First-principles data

gas-phase reaction MoO2(acac)2 + H2 → MoO2H(acac) + Hacac, acac: acetylacetonato / transition-state theory on CCSD(T)//PBE0-D3(BJ) (remark: not checked against measurements) / log10 of the rate per molecule in s⁻¹ under 100 Pa of the co-reactant (200 °C): -12.1 / log10 of the rate per molecule in s⁻¹ under 100 Pa of the co-reactant (300 °C): -9.2 / log10 of the rate per molecule in s⁻¹ under 100 Pa of the co-reactant (400 °C): -7.2
gas-phase reaction Ge2H6 + H2O → GeH3(OH) + GeH4 / transition-state theory on PBE0-D3(BJ) (remark: not checked against measurements; the barrier from the reactants' complex may be much higher) / log10 of the rate per molecule in s⁻¹ under 100 Pa of the co-reactant (200 °C): -16.6 / log10 of the rate per molecule in s⁻¹ under 100 Pa of the co-reactant (300 °C): -13.1 / log10 of the rate per molecule in s⁻¹ under 100 Pa of the co-reactant (400 °C): -10.6
gas-phase reaction Si(NCO)4 + H2O → Si(NCO)3(OH) + HNCO / transition-state theory on r2SCAN-D4//PBE0-D3(BJ) (remark: not checked against measurements; the barrier from the reactants' complex may be much higher) / log10 of the rate per molecule in s⁻¹ under 100 Pa of the co-reactant (200 °C): -8.6 / log10 of the rate per molecule in s⁻¹ under 100 Pa of the co-reactant (300 °C): -6.7 / log10 of the rate per molecule in s⁻¹ under 100 Pa of the co-reactant (400 °C): -5.3
gas-phase reaction B(OMe)3 + NH3 → B(NH2)(OMe)2 + MeOH / transition-state theory on ωB97M-V//PBE0-D3(BJ) (remark: not checked against measurements; the barrier from the reactants' complex may be much higher) / log10 of the rate per molecule in s⁻¹ under 100 Pa of the co-reactant (200 °C): -9.3 / log10 of the rate per molecule in s⁻¹ under 100 Pa of the co-reactant (300 °C): -7.2 / log10 of the rate per molecule in s⁻¹ under 100 Pa of the co-reactant (400 °C): -5.7